formula	symmetry	functional	result
Fe2Ti3P6O24Te	P1	r2SCAN+U	nearest neighbours (P–O) 1.50 Å; nearest neighbours (Ti–O) 1.89 Å; nearest neighbours (Fe–O) 2.08 Å; nearest neighbours (O–Te) 2.09 Å
Na3MgPu2S6	C2/m	r2SCAN	magnetisation 0.39 T